Compound; Symmetry; System; Theory; Result
IrBiSb; P2₁/c; (100) facet, film 12.2 angstroms in thickness; r2SCAN; theoretical electronic band gap 0.00 eV
Bi₆TeO₁₂; R3̄; -; HSE06; "lattice parameter along the a axis 10.59 Å; c 9.319 Å"